Computed values

crystal; functional; dopant-induced volume change ΔV [Å³]; post-dopant-removal residual energy [eV]; magnitude of the volume change remaining once the dopant is removed [Å³]
P_Ge in the amorphous layer of the a-Ti0.50(Si,Ge)0.50/Si0.5Ge0.5 contact (sample 11, site 3, neighbors: 1 Ti + 3 Ge); r²SCAN; 0.515; 0.12; 2.5
As_Si at the a-Ti0.50(Si,Ge)0.50/Si0.5Ge0.5 contact (sample 12, plane 2, site 2, neighbours: 2 Ge, 2 Si); r²SCAN; 3.70; 0.0013; 0.23